DFT-LDA run on Cd3ZnSe4 in R3m finished: me* = 0.06 m_0